Calculated properties

[LAK on r²SCAN geometries] amorphous In-Ga-Zn oxide (In:Ga:Zn = 1:4:1), H atom (of a hydroxyl; nearest O at 0.970 and 2.35 Å; its O has Ga at 1.89 Å (which has 4 O), In at 2.35 Å (6 O), Zn at 2.38 Å (5 O)) at interstitial H (charge +1; as a hydroxyl; nearest metals Ga at 2.4 Å, In at 2.7 Å, Ga at 3.0 Å, Zn at 3.1 Å and Ga at 3.4 Å) (remark: such values missed their lab check, which had only other elements; a learned potential made the glass): ²H quadrupole coupling C_Q (eQV_zz/h) = 0.287 MHz, η_Q = 0.07
[r²SCAN ΔSCF on r²SCAN+rVV10 geometries] hydroxylated monoclinic ZrO2(-111), with 4.5 bridging OH per nm², I atom (bonded to Hf; one of 2 alike) of intact adsorbed HfI4, coverage 0.75 per nm² (remark: not checked against measurements; a bond of the surface opens): I 3d5/2 binding energy shift relative to I bonded to Hf in gas-phase HfI4 = -2.96 eV, I 3d5/2 BE shift, initial-state part (reference: I bonded to Hf in gas-phase HfI4) = -2.04 eV, final-state contribution to the I 3d5/2 core-level shift relative to I bonded to Hf in gas-phase HfI4 = -0.92 eV